Simulation summary

Calculations on bromine on the tellurium site in AgAlSTe [I2_12_12_1, no. 24] (substitution level 1/8) with DFT-r2SCAN yield a substitution energy of 0.74 eV.

With HSEsol, we obtain for RhNi3Al4 [P4/mmm, no. 123] a computed band gap of 0.00 eV.

With DFT-r2SCAN, we obtain for molybdenum on the niobium site (site 3 of 7) in TiNb7Al4C4 [P3m1, no. 156] (14.3% Mo-doped) a lattice constant a of 3.088 Å, a lattice constant c of 27.69 Å, a mean distance from the doped site to its 3 nearest neighbours of 2.116 Å and a change in volume per atom of -1.203 %.

With HSEsol, we obtain for Mg2Au3Ag4 [C2/m, no. 12] a density of states within about 0.4 eV of the Fermi level of 0.234 states/eV per atom.

With r²SCAN+SOC, we obtain for a (100)-oriented surface of IrPdGe2 [Pmn2_1, no. 31] (7.3 Å thick film) a work function of 4.72 eV.

Calculations on tantalum on the yttrium site in Y2IrPt3Al4 [P-4m2, no. 115] (substitution level 1/8) with TM yield a density of states within about 0.4 eV of the Fermi level of 0.544 states/eV per atom.

Calculations on a (110)-oriented surface of TiV4Pt5 [P4/mmm, no. 123] (7.6 Å thick film) with DFT-r2SCAN yield a surface energy of 2.73 J/m².

With DFT-r2SCAN, we obtain for iridium on the silicon site in chalcopyrite-type ZnSiP2 (substitution level 1/10) a net spin moment of the cell of 1 μB and a largest spin moment on one atom of 0.286 μB.